Computed values

CaCu2GaGe (calcium copper gallium germanide) in I4mm / r2SCAN / phonon-limited in-plane resistivity ρab at 300 K 19.98 μΩ cm / phonon contribution to the c-axis resistivity at 300 K 12.73 μΩ cm / dimensionless electron–phonon coupling λel-ph 0.545 / 300 K electron mean free path 6.968 nm
Co2Si3 (cobalt silicide) in P-3m1 / PBEsol / phonon-limited in-plane resistivity ρab at 300 K 22.17 μΩ cm / phonon contribution to the c-axis resistivity at 300 K 24.53 μΩ cm / dimensionless electron–phonon coupling λel-ph 0.181 / 300 K electron mean free path 12.99 nm
Mo-Rh-Zn compound MoRh2Zn in I4/mmm / r2SCAN / phonon-limited in-plane resistivity ρab at 300 K 23.30 μΩ cm / phonon contribution to the c-axis resistivity at 300 K 22.95 μΩ cm / dimensionless electron–phonon coupling λel-ph 0.331 / 300 K electron mean free path 6.951 nm
InSb2 (indium antimonide) in P-3m1 / PBEsol / phonon-limited in-plane resistivity ρab at 300 K 18.56 μΩ cm / phonon contribution to the c-axis resistivity at 300 K 15.37 μΩ cm / dimensionless electron–phonon coupling λel-ph 1.089 / 300 K electron mean free path 5.551 nm